DFT results

iridium germanide (IrGe) in Pnma
functional: HSEsol
density of states within about 0.2 eV of the Fermi level: 0.397 states/eV per atom

intermetallic Ba₅Mg in P6̄2m
functional: HISS
density of states within about 0.2 eV of the Fermi level: 1.060 states/eV per atom
shear modulus (Hill average): 2.61 GPa
Young's modulus (Hill average): 7.12 GPa
energy relative to the C2/m structure: 61.73 meV/atom
Poisson's ratio (Hill average): 0.361

intermetallic Re₃Ir in Pm3̄m
functional: rSCAN
density of states within about 0.2 eV of the Fermi level: 0.702 states/eV per atom
mean Fermi velocity: 5.787 10⁵ m/s

Hf2PtSi2 in C2/m
functional: PBEsol
density of states within about 0.2 eV of the Fermi level: 0.444 states/eV per atom
shear modulus (Hill average): 74.32 GPa
Young's modulus (Hill average): 196.2 GPa
Poisson's ratio (Hill average): 0.320
longitudinal speed of sound in a polycrystal: 4.771 km/s
transverse speed of sound in a polycrystal: 2.456 km/s

intermetallic WIr₄Ag₃ in I4/mmm
functional: r2SCAN
density of states within about 0.2 eV of the Fermi level: 0.915 states/eV per atom
shear modulus (Hill average): 85.27 GPa
Young's modulus (Hill average): 226.9 GPa
elastic constant C11: 330.3 GPa
elastic constant C12: 174.6 GPa
elastic constant C13: 182.5 GPa

intermetallic CoNiAl in I4mm
functional: BEEF-vdW
density of states within about 0.2 eV of the Fermi level: 1.386 states/eV per atom
mean Fermi velocity: 1.877 10⁵ m/s
spin polarisation near the Fermi level: -65.93 %
largest spin moment on one atom: 1.083 μB
magnetocrystalline anisotropy (positive for an easy axis): -0.159 meV/atom
magnetocrystalline anisotropy per volume (positive for an easy axis): -2.166 MJ/m³

YbScRh2Te2 in P-4m2, -0.5% biaxial strain in the (001) plane
functional: MS2
density of states within about 0.2 eV of the Fermi level: 0.551 states/eV per atom

intermetallic Ni₄Pd₃In₃ in P2/m, fixed Ni₄Cu₃In₃ cell
functional: rVV10
density of states within about 0.2 eV of the Fermi level: 0.645 states/eV per atom

GeC in P3m1, -3% biaxial strain in the (0001) plane
functional: r²SCAN+rVV10
density of states within about 0.2 eV of the Fermi level: 0.172 states/eV per atom
energy relative to the unstrained cell: 25.21 meV/atom
mean in-plane stress, positive in tension: -10.96 GPa

intermetallic HfNbMnFe in F4̄3m
functional: r2SCAN
density of states within about 0.2 eV of the Fermi level: 0.289 states/eV per atom
mean Fermi velocity: 4.056 10⁵ m/s
shear modulus (Hill average): 97.77 GPa
Young's modulus (Hill average): 253.4 GPa
elastic constant C11: 409.4 GPa
elastic constant C12: 105.8 GPa

intermetallic MgZrPd₂ in Cmmm, (100)-plane biaxial strain: +4.5%, cell clamped out of plane
functional: r2SCAN
density of states within about 0.2 eV of the Fermi level: 0.641 states/eV per atom
energy relative to the unstrained cell: 40.56 meV/atom
mean in-plane stress, positive in tension: 7.964 GPa

NbPt3 in Pmmn, -1% biaxial strain in the (100) plane
functional: PBEsol
density of states within about 0.2 eV of the Fermi level: 0.602 states/eV per atom
energy relative to the unstrained cell: 5.199 meV/atom
mean in-plane stress, positive in tension: -5.345 GPa

Pd2Ge in P63/mmc
functional: HSE06
density of states within about 0.2 eV of the Fermi level: 0.355 states/eV per atom

intermetallic Ca₂PtAu in Amm2, +1.2% uniaxial deformation along [100]
functional: WC
density of states within about 0.2 eV of the Fermi level: 0.351 states/eV per atom
mean Fermi velocity: 6.775 10⁵ m/s

Nb₃TeSe₅ in Cm
functional: r²SCAN+D3(BJ)
density of states within about 0.2 eV of the Fermi level: 0.390 states/eV per atom

intermetallic TaRu₂In in Fm3̄m
functional: LDA (VWN)
remark: doubtful: the average over energy may be far from the value at the Fermi level itself, and can even change the other way
density of states within about 0.2 eV of the Fermi level: 0.172 states/eV per atom